{"compound": "ScMn6Ge6", "space_group": "P6/mmm", "system": "(0001)-oriented surface, a half layer of Ge termination above Ge", "method": "r2SCAN meta-GGA", "tensile surface stress τ averaged over in-plane directions [N/m]": 1.2}